Calculations on the reaction O-H* + WF6 → O-WF5* + HF (first ligand exchange) on AlN(10-10), with one OH on each top Al and one H on each top N (0.93 nm² cell) with r2SCAN+rVV10 yield a Bader charge on the reacting H atom in the transition state of 0.71 e, a Bader charge on the reacting W atom in the transition state of 3.43 e and a Bader charge on the reacting F atom in the transition state of -0.79 e.

Calculations on the etch step *NH2 + *NH → *N + NH3(g) (NH3 forming from NH2 and a neighbouring NH; once the site has reacted with 3 HBr) on clean GaN(10-10) surface (in-plane cell area of 0.99 nm²) with r2SCAN+rVV10 (remark: charges from the smooth valence density) yield a Bader charge on the reacting H in the TS of 0.46 e.

Calculations on the reaction N-H* + SnMe(NMe2)3 → N-SnMe(NMe2)2* + HNMe2 (first ligand exchange) on NH2/NH-terminated β-Si3N4(0001) (6.0 and 6.0 nm⁻², respectively) (simulation cell of area 1.50 nm²) with r2SCAN+rVV10 (remark: charges from the smooth valence density) yield a net Bader charge of the reacting H at the TS of 0.49 e and a net Bader charge of the reacting Sn at the TS of 2.00 e.

Calculations on the reaction O-H* + Hf(NMe2)4 → O-Hf(NMe2)3* + HNMe2 (first ligand exchange) on wurtzite-phase ZnO(10-10) carrying 3.0 terminal OH/nm², 3.0 bridging OH/nm² and 3.0 H2O/nm² (surface supercell of 1.34 nm²) with r2SCAN+rVV10 yield a Bader charge on the reacting H atom in the transition state of 0.58 e, a Bader charge on the reacting Hf atom in the transition state of 2.49 e and a Bader charge on the reacting N atom in the transition state of -1.24 e.

With r2SCAN+rVV10, we obtain for the etch step *OH + *OH → *O + H2O(g) (H2O forming from OH and a neighbouring OH; once the site has reacted with 2 HF) on bare monoclinic ZrO2(001) (1.07 nm² cell) (remark: the surface is metastable, as it has a lower form; charges from the smooth valence density) a Bader charge on the reacting H in the TS of 0.67 e.